Formula, Symmetry, Theory, Elastic modulus c44 [GPa], Elastic modulus c55 [GPa], Elastic modulus c66 [GPa]
orthorhombic Ba3 Ga2 Sn2, Immm, r²SCAN, 18.0, 16.7, 31.2